{"formula": "HfO2 on Si(001)", "case": "Si atom (bonded to 3 Si at 2.33 to 2.47 Å; 3.8 Å from the defect's centre; 4.3 Å into the Si from the interface) at a Si vacancy (charge 0; 4.6 Å into the Si from the interface) in a stack", "xc": "HSE06", "remark": "one small model of the interface; atoms move off their sites; the defect has rebonded away from its first site", "IAO partial charge on Si in the ground state [e]": 0.03}